Calculated properties

GeSi₄C₄Sn (space group P3m1), pressurized to 6 GPa | DFT (PBE) | mean density of states in a window of roughly ±0.2 eV centred on E_F: 0.188 states/eV per atom